Crystal	System	Theory	Remark	Core-level Al 2p3/2 binding-energy shift (relative to the substrate's own line) [eV]	Initial-state part of the Al 2p3/2 shift (relative to the substrate's own line) [eV]	Final-state (screening) part of the Al 2p3/2 shift (relative to the substrate's own line) [eV]
clean α-Al2O3(0001) slab	surface Al atom (bonded to 3 O, and to I of the adsorbate; 0.2 Å above the adsorbate-free surface's top heavy atom) beside intact adsorbed HI, 0.73 nm⁻² coverage	r2SCAN ΔSCF on r2SCAN+rVV10 geometries	its lab check passed, but had no case like this; at best metastable, as a reacted form is lower	-0.02	-0.24	0.22